| Compound | Symmetry | Case | Method | Remark | Result |
|---|---|---|---|---|---|
| aqueous cleavage of the Si-O bond of Si(OSiH3)(OH)2-OSiH3 (a cluster model of SiO2) by water (helped by NH4⁺) | - | associative pathway, 3 additional explicit waters, etchant concentration 1 mol/L | ωB97M-V/C-PCM//B3LYP-D4 | this method missed its lab check | G(reactant complex) − G(separated reactants) at 25 °C 22.2 kJ mol⁻¹; Gibbs energy change from the separated reactants to the first intermediate (adduct) at 25 °C 68.8 kJ mol⁻¹; Gibbs energy ΔG of transition state 2 (transfer of hydrogen) relative to the infinitely separated reactants at 25 °C 103.9 kJ mol⁻¹; Gibbs free energy change from the separated reactants to the second intermediate, an adduct, at 25 °C 104.8 kJ mol⁻¹; G_rel of the 3rd intermediate (adduct, T = 25 °C, zero at isolated reactants) 78.0 kJ mol⁻¹; ΔG(isolated reactants → Si–O cleavage TS4) at 25 °C 80.8 kJ mol⁻¹ |
| HI(a) → H(a) + I(a) step on a tetragonal MoSi2(112) slab with Si termination and a pre-existing O adlayer of 14.5 atoms per nm² | - | simulation cell of 1.24 nm² in the surface plane | RPBE//rev-vdW-DF2 | the layer has a lower arrangement that the search missed; the surface itself rearranges; may include a further rebuilding of the surface; the clean surface's value is doubtful | E_TS(covered) − E_TS(clean), both relative to the gas phase -0.18 eV |
| C | Fd-3m | Ba on C's site, neutral | r²SCAN | - | shortest Ba–C interatomic distance 1.93 Å; spring constant for stretching between barium and the closest carbon atom 22.7 eV/Å²; Ba–C distance (2nd to 4th nearest C atoms) 2.08 Å; k_stretch(Ba–C) for the 2nd–4th closest C atoms to Ba 18.8 eV/Å² |
| gaseous InMe3(CO)⁺ | - | doublet, cation of: carbonyltrimethylindium | ωB97X-D3(BJ) | - | Hirshfeld charge of the indium atom 0.69 e; lowest sum of Hirshfeld atomic charges over one CH3 ligand -0.04 e; most positive methyl ligand charge (Hirshfeld) 0.21 e; q_Hirshfeld(CO) 0.18 e; Hirshfeld ρ_s(In) 0.13; lowest Hirshfeld ligand spin population ρ_s(CH3) 0.04 |
| V3B4 (vanadium boride) | Immm, orthorhombic | - | LAK | not checked against measurements | A_FS (sum of spin-up and spin-down) 32.4 Å⁻²; average Fermi velocity 4.79 ×10⁵ m/s; Fermi-level DOS per atom 0.374 states/(eV atom) |
| amorphous mixed oxide of indium, gallium and zinc in the atomic proportions 1:1:4 | - | Zn atom (bonded to 4 O; 3.77 Å from the defect) at an O vacancy (charge +2; the missing O was bonded to 2 In, 1 Ga and 1 Zn; nearest metals In at 1.9 Å, Zn at 2.0 Å, Ga at 2.4 Å, In at 2.6 Å and Zn at 3.2 Å) | HSE06 on r2SCAN geometries | such values missed their lab check; a learned potential made the glass | ⁶⁷Zn NQCC (C_Q) 13.3 MHz |
| gas-phase abstraction Rh(EtCp)(chd) + H → Rh(cyclo[C(CH2CH2)CHCHCHCH])(chd) + H2 | - | chd: 1,3-cyclohexadiene | PBE0-D3(BJ)//ωB97X-D3(BJ) | the same calculation in ωB97M-V missed its lab check on activation energies | enthalpy barrier at 298 K with respect to the free reactants on the doublet potential energy surface 25.5 kJ mol⁻¹ |
| amorphous Ga-Zn-O with Ga:Zn = 1:1 | - | Ga atom (neighbours O at 1.85, 1.90 and 1.90 Å; nearest metal Zn at 2.89 Å; 1.77 Å from the defect) with the most spin in its sphere at an O vacancy (charge +1; the missing O was bonded to 2 Ga and 2 Zn; nearest metals Ga at 1.8 Å, Ga at 1.8 Å, Zn at 2.3 Å, Zn at 2.4 Å and Zn at 3.5 Å) | HSE06 on r2SCAN geometries | not checked against measurements; a learned potential made the glass; this method's Ga and In couplings were 30 to 70% too small in two measured radicals; the isotropic part lacks core polarization; this form is never the stable one in HSE06 | ⁶⁹Ga Fermi-contact hyperfine constant 1993 MHz; smallest-magnitude principal value of the ⁶⁹Ga hyperfine tensor 1930 MHz; gallium-69 principal hyperfine parameter A of intermediate magnitude 1933 MHz; largest-magnitude ⁶⁹Ga A-tensor principal component 2118 MHz |
| amorphous Si3N4 with 4.3 NH2 and 4.3 NH per nm² | - | reaction N-H* + SiH3(NiPr2) → N-SiH3* + HNiPr2 (SiH3(NiPr2) = (diisopropylamino)silane), 1.16 nm² cell, gas at 10 Pa | transition-state theory on r2SCAN+rVV10 | this method missed its lab check on sticking probabilities; a lower path may exist; its edge-sharing tetrahedra may be unusually reactive; one patch of a glass that a learned potential made; the slab has a lower form | activation energy for reaction out of the adsorbed state from the Arrhenius equation at 250 °C 1.10 eV; log10 of the frequency factor for reaction of the adsorbed molecule in s⁻¹ at 250 °C 11.4; log k (base 10, k in s⁻¹) for the surface reaction from the adsorbed state at 250 °C 0.8; log10 of the reverse rate constant in s⁻¹ at 250 °C -1.8; log10 of the fraction of impinging molecules that react at 250 °C -11.4 |
| amorphous mixed oxide of indium, gallium and zinc in the atomic proportions 5:1:6 | - | O atom (neighbours Ga at 1.91 Å (which has 5 O), Zn at 1.94 Å (4 O), In at 2.08 Å (5 O)), defect-free quenched configuration #2, spectral broadening 1 eV, measured ZnO peak used as the energy calibration standard | r2SCAN with a full core hole | such values missed their lab check; a learned potential made the glass | O K-edge onset energy (σ = 0.25 Mb) 531.15 eV; E_centroid (O K-edge XAS, 528–548 eV) 538.54 eV; position of the 1st of 3 absorption peaks at the O K edge 534.4 eV; position of the 2nd of 3 oxygen K-edge absorption peaks 538.9 eV; energy of the 3rd of 3 absorption maxima at the oxygen K edge 546.4 eV |
| NCCN adsorbed on Rh(111) | - | - | rev-vdW-DF2 | this method missed its lab check | formation energy E_f with respect to gaseous NH3, CH4 and H2 5.08 eV |
| wurtzite AlN alloyed with Zn and Ti at 8.33% and 8.33% of the cation sites, respectively | - | (0001) film, -2% epitaxial strain, one Al40Zn4Ti4N48 SQS supercell | HSE06 on r2SCAN+rVV10 geometries | this method missed its lab check | calculated band gap (counting any defect levels) 3.02 eV |
| anion dissociation (WO2I⁻ → WOI⁻ + O, gas phase) | - | - | ωB97M-V//ωB97X-D3(BJ) | not checked against measurements; spin-contaminated; a ground state's spin is unsure | ΔE_diss(0 K) 7.61 eV |
| cymene adsorbed on Ru(0001) | - | cymene: p-cymene | detailed balance with unit sticking on r2SCAN+rVV10//rev-vdW-DF2 | the same calculation in rev-vdW-DF2 missed its lab check on binding energies | log10 of the desorption rate constant in s⁻¹ at 200 °C -15.5; log10 of the desorption rate constant in s⁻¹ at 300 °C -9.4; log10 of the desorption rate constant in s⁻¹ at 400 °C -5.1 |
| CdTe (cadmium telluride) | F-43m, cubic | (110) antiphase boundary, rigidly shifted along the boundary plane from the ideal structure, periodicity 30 Å | HSE06 on r2SCAN geometries | not checked against measurements | calculated band gap reduction 0.677 eV; valence band edge shift with respect to the perfect crystal 0.525 eV; E_CBM − E_CBM(perfect crystal) -0.152 eV; calculated band gap of the perfect crystal 1.512 eV |
| amorphous mixed oxide of indium, gallium and zinc in the atomic proportions 2:2:1 | - | O atom (bonded to 4 In and 1 Ga; 3.06 Å from the defect) at interstitial H (charge -1; as H on metal; nearest metals Zn at 1.6 Å, In at 2.1 Å, Ga at 2.7 Å, In at 2.8 Å and In at 3.3 Å) | LAK on r2SCAN geometries | such values missed their lab check; a learned potential made the glass; usually not the lowest form at this charge; includes a lasting rearrangement of the glass | ¹⁷O QCC (C_Q) 2.12 MHz |
| gaseous SF2Cl⁺ | - | singlet, cation of: chlorodifluorosulfur | ωB97X-D3(BJ) | - | harmonic frequency 1 of 6 (lowest to highest) 294 cm-1; harmonic frequency 2 of 6 (lowest to highest) 346 cm-1; harmonic frequency 3 of 6 (lowest to highest) 455 cm-1; harmonic frequency 4 of 6 (lowest to highest) 650 cm-1; harmonic frequency 5 of 6 (lowest to highest) 950 cm-1; harmonic frequency 6 of 6 (lowest to highest) 956 cm-1 |
| the gas-phase insertion MoO2I2 + SiCl2 → MoO2(SiCl2I)I | - | - | PBE0-D3(BJ)//ωB97X-D3(BJ) | the same calculation in ωB97M-V missed its lab check on activation energies; a lower saddle may exist | 298 K enthalpy of the transition structure for elementary step 2 of 2 on the singlet PES relative to infinitely separated reactants -92.1 kJ mol⁻¹ |
| amorphous In-Zn-O with In:Zn = 1:3 | - | Zn atom (bonded to 4 O at 1.91 to 2.08 Å), non-defective cell, melt-quench realization 3 | r²SCAN | such values missed their lab check; a learned potential made the glass | ⁶⁷Zn NQCC (C_Q) 21.1 MHz; EFG asymmetry parameter η 0.64 |
| gaseous MnBr3 | - | name: manganese tribromide | binary-encounter-Bethe (BEB) theory on Hartree-Fock orbitals with an ωB97M-V threshold | not checked against measurements; its ionization threshold is unsure; Hartree-Fock's electronic state may differ from DFT's | Maxwellian electron-impact ionization rate coefficient at T_e = 2 eV 4.1e-16 m³/s; Maxwellian electron-impact ionization rate coefficient at T_e = 3 eV 3.5e-15 m³/s; Maxwellian electron-impact ionization rate coefficient at T_e = 5 eV 2.2e-14 m³/s; Maxwellian electron-impact ionization rate coefficient at T_e = 10 eV 1.1e-13 m³/s |
| a-HfO2 (6.7 OH/nm²) | - | surface Hf atom (bonded to 6 O, and to O of the adsorbate; 3.3 Å below the adsorbate-free surface's top heavy atom) beside intact adsorbed CF3COOH, areal coverage of 0.84 per square nanometer | HSE06 ΔSCF on r2SCAN+rVV10 geometries | its lab check passed, but had no case like this; one small patch, and a learned potential made the glass; at best metastable, as a reacted form is lower; a bond of the surface opens; less sure for a transition metal in a compound | Hf 4f7/2 CLS relative to the substrate component 0.19 eV |
| amorphous mixed oxide of indium, gallium and zinc in the atomic proportions 2:3:1 | - | Ga atom (bonded to 4 O; 3.91 Å from the defect) at an O vacancy holding two H (charge +2; as one H on metal and a hydroxyl; the missing O was bonded to 2 In, 1 Ga and 1 Zn; nearest metals Ga at 1.8 Å, In at 2.2 Å, Zn at 2.5 Å, In at 2.5 Å and In at 3.6 Å) | r²SCAN | not checked against measurements; a learned potential made the glass; without the cell's charged background, about 0.2 eV higher per unit of positive charge; with the core hole its sign may differ | Ga 1s binding energy shift in the initial-state approximation, relative to the Ga mean in the pristine film -0.29 eV; initial-state Ga 1s core-level binding energy shift relative to the same atom in the defect-free structure 0.03 eV |
| Cl_Se in free-standing puckered monolayer SnSe | - | - | rev-vdW-DF2 | depends on the cell's size; the same atoms are lower as another defect; one charge is never the lowest in HSE06 (negative U); such values missed their lab check | acceptor level (-/0) above E_v 0.88 eV; acceptor level (-/0) below E_c 0.13 eV; (0/-1) charge transition level relative to the vacuum level -3.65 eV |
| N-vacancy defect near the interface between Si3N4 and Si(001) | - | Δz = 0.5 Å into Si from interface 2, site with coordination 3 (all Si) | HSE | one site in one model | net magnetic moment (spin only) in charge state +1 0.00 Bohr magnetons; minimum Si–Si distance across the vacancy (q = +1) 2.36 Å |